Task: estimate the r²SCAN+rVV10 result for a surface W atom (bonded to 10 W, and to 2 C and Ni of the adsorbate; level with the adsorbate-free surface's top heavy atom) beside the adsorbed product of the step Ni(CO)4 → Ni(CO)3* + CO* on bare W(110) (coverage 0.88 per nm²) (remark: the product may have lower forms).
Answer: shortest bond length W-W 2.68 Å, longest bond length W-W 3.18 Å, shortest bond length W-C (to the adsorbate) 2.11 Å, longest bond length W-C (to the adsorbate) 2.72 Å and bond length W-Ni (to the adsorbate) 2.60 Å